Computed values

According to PBEsol, a (11-20) film of BaMgAu2 (about 14 Å thick (on the ordered crystal's own axes), with Cu for the outermost Au) has a mean nearest-neighbour distance of 2.800 Å, an out-of-plane distance between the outermost atoms of 11.68 Å and a minimum distance d_min from a substitution site to any atom in the rest of the slab of 2.571 Å.

According to r2SCAN, the (0001) Au2Sn3 surface (P6_3/mmc) (6.6 Å thin film) has a mean nearest-neighbour distance of 2.826 Å, a height difference between the highest and lowest nuclei in the film of 4.557 Å and a shortest interatomic distance of 2.768 Å.

At the r2SCAN level, the (11-20) YGaGe surface (P3m1) (4.1 Å thin film) shows a mean nearest-neighbour distance of 2.705 Å, a height difference between the highest and lowest nuclei in the film of 2.631 Å and a shortest interatomic distance of 2.521 Å.

According to HSE06, the (11-20) surface of CdSnO3 (R3c) (8.3 Å film) has a mean nearest-neighbour distance of 2.045 Å, a height difference between the highest and lowest nuclei in the film of 7.391 Å and a shortest interatomic distance of 1.956 Å.

At the r2SCAN level, the (1 1 0) CaAuGa surface (C2/m) (7.8 Å thin film) shows a mean nearest-neighbour distance of 2.702 Å, a height difference between the highest and lowest nuclei in the film of 6.586 Å and a shortest interatomic distance of 2.518 Å.

According to r2SCAN, the (10-10) surface of Hf3Co2Zn3 (P-62m) (11.6 Å film) has a mean nearest-neighbour distance of 2.560 Å, a height difference between the highest and lowest nuclei in the film of 10.23 Å and a shortest interatomic distance of 2.459 Å.

At the r2SCAN level, the (0001) TaAlSi surface (P3_212) (6.7 Å thin film) shows a mean nearest-neighbour distance of 2.615 Å, a height difference between the highest and lowest nuclei in the film of 4.488 Å and a shortest interatomic distance of 2.574 Å.

At the r2SCAN level, the (1 1 0) CaHf4Zn5 surface (P4/mmm) (4.7 Å thin film) shows a mean nearest-neighbour distance of 2.786 Å, a height difference between the highest and lowest nuclei in the film of 3.011 Å and a shortest interatomic distance of 2.672 Å.

According to r2SCAN, the (110) surface of Hf4VC5 (I4/mmm) (9.1 Å film) has a mean nearest-neighbour distance of 2.174 Å, a height difference between the highest and lowest nuclei in the film of 6.990 Å and a shortest interatomic distance of 1.925 Å.

At the r2SCAN level, the (1 0 0) ZrTiN surface (Pmmn) (9.5 Å thin film) shows a mean nearest-neighbour distance of 2.088 Å, a height difference between the highest and lowest nuclei in the film of 7.805 Å and a shortest interatomic distance of 2.026 Å.

At the r2SCAN level, the (1 1 0) HgTl surface (Pm-3m) (13.3 Å thin film) shows a mean nearest-neighbour distance of 3.257 Å, a height difference between the highest and lowest nuclei in the film of 10.78 Å and a shortest interatomic distance of 3.205 Å.

At the r2SCAN level, the (0 1 0) TiMo surface (Pmmn) (7.9 Å thin film) shows a mean nearest-neighbour distance of 2.573 Å, a height difference between the highest and lowest nuclei in the film of 6.217 Å and a shortest interatomic distance of 2.409 Å.